Computed values

PBEsol + non-self-consistent spin-orbit coupling on rescaled r2SCAN geometries run on NbAs (space group #109), substrate-free layer, 1.13 nm thick, parallel to the (112) plane, 10 atomic layers, unlike faces with the top one Nb-terminated, with 3.2 N atoms/nm² adsorbed in an ordered layer on the top face, 300 K, current along [11-1] (remark: not checked against measurements; functionals differ widely on its moments) finished: G_ball/W (ΔEF = -0.2 eV) = 2.14 G₀/nm, G_ball/W (ΔEF = -0.1 eV) = 2.34 G₀/nm, G_ball/W (ΔEF = +0.1 eV) = 2.87 G₀/nm, G_ball/W (ΔEF = +0.2 eV) = 2.86 G₀/nm
PBEsol run on Co (space group #194), substrate-free layer, 0.79 nm thick, parallel to the (0001) plane, 4 atomic layers, with 9.6 Cl atoms/nm² adsorbed in an ordered layer on the top face, 300 K, current along [11-20] (remark: not checked against measurements; a lower magnetic state may have been missed; the adsorbed atoms are so close that they probably repel and overlap) finished: ballistic Landauer conductance per width = 9.38 G₀/nm, G_ballistic/A = 0.917 ×10¹⁵ S/m², specific ballistic conductance (G/A) divided by its bulk value = 0.822, electrical conductivity normalized to the bulk value for the same constant relaxation time = 0.745, majority-spin ballistic conductance fraction G_maj/(G_maj + G_min) = 48 %, ballistic conductance normalised by that of the bare film for the same transport direction = 0.741